Calculated properties

[PBEsol] Lu2YS4 (Cmmm), wavelength: 633, thickness: 10: CIELAB yellow-blue coordinate b* = -16, metric chroma (C*) = 16, solar absorptance α_s (flat surface) = 61 %, T_vis (daylight, 10 nm thick film) = 85 %, spectral bandwidth of optical hyperbolicity = 0.16 eV, difference in reflectivity between polarization directions at a wavelength of 633 nm = 7 points